Crystal	Symmetry	Method	Result
Co₂MnTi	P4/mmm	r2SCAN	n(Ti 3d) per atom summed over filled states 2.9; occupied Ti 3d band center relative to the Fermi level -2.58 eV; n(Mn 3d) per atom summed over filled states 5.7; occupied Mn 3d band center relative to the Fermi level -2.55 eV; n(Co 3d) per atom summed over filled states 7.8; occupied Co 3d band center relative to the Fermi level -2.34 eV
α-B₃O₆Tb	-	r2SCAN	n(Tb 5d) per atom summed over filled states 1.1; Tb 5d-band center vs. VBM (occupied states) -3.19 eV; n(B 2p) per atom summed over filled states 1.1; B 2p-band center vs. VBM (occupied states) -5.48 eV; n(O 2p) per atom summed over filled states 4.9; O 2p-band center vs. VBM (occupied states) -3.23 eV
CsCuTe	C2/m	r²SCAN+rVV10	n(Cs 5p) per atom summed over filled states 6.0; Cs 5p-band center vs. VBM (occupied states) -10.03 eV; n(Cu 3d) per atom summed over filled states 9.8; Cu 3d-band center vs. VBM (occupied states) -2.91 eV; n(Te 5s) per atom summed over filled states 1.8; Te 5s-band center vs. VBM (occupied states) -11.76 eV
Hf₂NbZr	P4/mmm	r2SCAN	n(Hf 5d) per atom summed over filled states 3.0; occupied Hf 5d band center relative to the Fermi level -1.41 eV; n(Zr 4d) per atom summed over filled states 3.1; occupied Zr 4d band center relative to the Fermi level -1.30 eV; n(Nb 4d) per atom summed over filled states 4.4; occupied Nb 4d band center relative to the Fermi level -1.48 eV
AlRu₅Ti₄	P4/mmm	r2SCAN	n(Ti 3d) per atom summed over filled states 2.7; occupied Ti 3d band center relative to the Fermi level -2.48 eV; n(Ru 4d) per atom summed over filled states 7.4; occupied Ru 4d band center relative to the Fermi level -2.63 eV; n(Al 3p) per atom summed over filled states 2.1; occupied Al 3p band center relative to the Fermi level -3.57 eV
BaF₆LiSc	P3̄1c	r2SCAN	n(Ba 5p) per atom summed over filled states 5.9; Ba 5p-band center vs. VBM (occupied states) -8.10 eV; n(Sc 3d) per atom summed over filled states 1.0; Sc 3d-band center vs. VBM (occupied states) -1.66 eV; n(F 2p) per atom summed over filled states 5.7; F 2p-band center vs. VBM (occupied states) -0.96 eV
Ag₄InP₁₀	R3m	r2SCAN	n(P 3p) per atom summed over filled states 3.5; occupied P 3p band center relative to the Fermi level -3.98 eV
InTe₂Y	C2/m	r²SCAN+rVV10	n(Te 5p) per atom summed over filled states 4.6; Te 5p-band center vs. VBM (occupied states) -2.56 eV
Ag₂Mg₁₅Sr₂	R3̄m	r2SCAN	n(Ag 4d) per atom summed over filled states 9.9; occupied Ag 4d band center relative to the Fermi level -4.73 eV
Sc₆SeSi₂Te₃	C2/m	r2SCAN	n(Te 5p) per atom summed over filled states 4.7; occupied Te 5p band center relative to the Fermi level -3.89 eV; n(Se 4p) per atom summed over filled states 4.8; occupied Se 4p band center relative to the Fermi level -4.90 eV
Cs₃PuS₈Tm₃	R3̄m	r²SCAN+rVV10	n(Cs 5p) per atom summed over filled states 6.0; Cs 5p-band center vs. VBM (occupied states) -8.16 eV; n(Tm 5d) per atom summed over filled states 1.8; n(Pu 6d) per atom summed over filled states 2.4; n(Pu 5f) per atom summed over filled states 5.0; Pu 5f-band center vs. VBM (occupied states) -1.19 eV
Cu₂In₃La₃Pt	P6̄2m	r2SCAN	n(La 5d) per atom summed over filled states 2.2; occupied La 5d band center relative to the Fermi level -2.05 eV; n(La 4f) per atom summed over filled states 0.2; occupied La 4f band center relative to the Fermi level -1.43 eV; n(Pt 5d) per atom summed over filled states 8.9; occupied Pt 5d band center relative to the Fermi level -3.22 eV